Computed values

Compound & Space group & Method & Volume [Å³ per atom] \\
\hline
monoclinic GePdS3 & C2/m & r2SCAN+rVV10 & 21.4 \\